Within PBEsol on HSE06 geometries, Sc on Mg's site next to a vacancy of Mg in MgO in Fm-3m (charge +2, spin 3/2, about C2v symmetry, nucleus: Sc with 6 O at 2.05 to 2.17 Å, part of the defect, 3.57 Å from the atom with the most spin) (remark: not checked against measurements) is found to have a ⁴⁵Sc quadrupolar coupling constant CQ of 6.58 MHz. Within r2SCAN on HSE06 geometries, a scandium–fluorine defect pair (Sc_{Si}–F_{C}) in 4H-silicon carbide in P6₃mc, #186 (4H polytype, charge +1, spin 1/2, on the hexagonal site of C and the quasi-cubic site of Si, about Cs symmetry, nucleus: Sc with 4 C at 2.08 to 2.94 Å and 1 F at 2.12 Å, part of the defect, 3.0 Å from the atom with the most spin) (remark: not checked against measurements) is found to have a ⁴⁵Sc quadrupolar coupling constant CQ of -15.1 MHz. Within DD-PBE0 on HSE06 geometries, a fluorine–scandium defect pair (Fᵢ–Sc_{Ga}) in wurtzite gallium(III) nitride (charge 0, spin 1/2, about Cs symmetry, nucleus: Sc with 1 F at 1.94 Å and 4 N at 2.04 to 2.46 Å, part of the defect, 3.12 Å from the atom with the most spin) (remark: not checked against measurements; this charge is never the stable one) is found to have a ⁴⁵Sc quadrupolar coupling constant CQ of -51.4 MHz. An yttrium–scandium defect pair (Y_{Hf}–Sc_{Hf}) in baddeleyite-type hafnium dioxide (charge -1, spin 1/2, about C1 symmetry, nucleus: Sc with 7 O at 2.06 to 2.26 Å, part of the defect, 2.15 Å from the atom with the most spin) was studied in PBEsol on HSE06 geometries (remark: not checked against measurements; this charge is never the stable one), where its ⁴⁵Sc quadrupolar coupling constant CQ equals 5.73 MHz. Within r2SCAN on HSE06 geometries, scandium incorporated on the zirconium sublattice (Sc_{Zr}) in monoclinic zirconium oxide in P2₁/c, #14 (charge 0, spin 1/2, about C1 symmetry, nucleus: Sc with 7 O at 2.06 to 2.35 Å, part of the defect, 2.2 Å from the atom with the most spin) (remark: not checked against measurements; a lower, rearranged state exists) is found to have a ⁴⁵Sc quadrupolar coupling constant CQ of -12.3 MHz. Within hybrid DFT (HSE06), a hydrogen–scandium defect pair (Hᵢ–Sc_{Hf}) in ordered Hf₀.₅Zr₀.₅O₂ in Pc, #7 (polar orthorhombic phase, Hf and Zr in alternate (001) planes, charge +1, spin 1/2, about C1 symmetry, nucleus: Sc with 7 O at 2.05 to 2.32 Å and 1 H at 2.28 Å, part of the defect, 2.15 Å from the atom with the most spin) (remark: not checked against measurements) is found to have a ⁴⁵Sc quadrupolar coupling constant CQ of -16.0 MHz and a ηQ of 0.88.